DFT results

crystal; symmetry; functional; remark; formation energy [eV/atom]
Sb3GaP4; P3m1, no. 156; DFT (LDA); doubtful: it relaxed to a cell whose proportions differ from the given one's by over 8%; 0.17
Ca2AgAuO4; C2/m, no. 12; MACE-MPA-0 (machine-learned potential); -; -1.70
SrInF6; Fm-3m; PET-MAD-S 1.6 (machine-learned potential); -; -2.86
GeHfO4; Cmmm; vdW-DF; -; -2.71
Y4MnFeZn2C2; I4/mmm, no. 139; DFT-PBEsol; -; -0.35
NaIn2GaF6; Fm-3m, no. 225; DFT-r2SCAN; -; -2.50
Ta2P3; P-6m2, no. 187; DFT-HSE06; -; -0.77
Ti3VCr2N6; C2/m, no. 12; DFT (LDA); doubtful: it includes the strain energy of another functional's geometry; -1.51
TiSn3S6Se2; R-3m, no. 166; DFT-r2SCAN; -; -0.69
HfWGeSi3; P4mm; DFT-PBEsol; -; -0.36
TiZrC; P3m1, no. 156; DFT (LDA); -; -0.61
copper(III) oxide (Cu2O3); Fdd2, no. 43; DFT-r2SCAN; doubtful: two programs disagree under PBEsol; -0.56
BiSbS2O6F2; Pm, no. 6; DFT-PBEsol; -; -1.49
Ca3ZnO4; Cmmm; r2SCAN+D3(BJ)-ATM; -; -2.79
MoTi5C4Si2; P3m1, no. 156; DFT-r2SCAN; -; -0.86
Ir2CuAl; P4mm, no. 99; DFT (LDA); doubtful: it includes the strain energy of another functional's geometry; -0.19
YScIn2N4; P4mm, no. 99; DFT (LDA); doubtful: it includes the strain energy of another functional's geometry; -1.28
Y3LiAl2; P4/mmm, no. 123; DFT-HSE06; -; -0.34
ordered Mg0.5Cd0.25Zn0.25Se; P-42m, no. 111; DFT-PBEsol; -; -0.90
AgCd2GaS4; I-42m, no. 121; r2SCAN+D3(BJ)-ATM; doubtful: it includes the strain energy of another functional's geometry; -0.77
Sr2BaPbS4; P2/m, no. 10; RPA@r2SCAN; -; -2.06
ZnPbSnSe3; P3m1; PET-MAD-S 1.6 (machine-learned potential); doubtful: it relaxed to a cell whose proportions differ from the given one's by over 8%; -0.53
ordered Sc0.2In0.6Al0.2N; R3m, no. 160; BLYP; doubtful: it includes the strain energy of another functional's geometry; -0.61
Cd5S3SeTe; R3m; r2SCAN+D3(BJ)-ATM; -; -0.74
NaTiSe2; I-4m2, no. 119; DFT-r2SCAN; -; -1.17
Nb3Se2; R-3m; DFT (LDA); -; -0.26
La2YAlN; P4/mmm, no. 123; DFT-HSE06; doubtful: it includes the strain energy of another functional's geometry; -0.91
LaRhAs; P63/mmc; DFT-PBEsol; -; -1.12
BeCdZn2O4; R3m, no. 160; r2SCAN+D3(BJ)-ATM; doubtful: it includes the strain energy of another functional's geometry; -1.68
stannite Ag2ZnSiSe4; -; DFT-HSE06; -; -0.48
ordered Mg0.5Zn0.5S; R3m, no. 160; r2SCAN+rVV10; doubtful: it includes the strain energy of another functional's geometry; -1.33
BaVO2; R-3m, no. 166; MS-B86bl; "not the ground state; doubtful: it includes the strain energy of another functional's geometry"; -1.98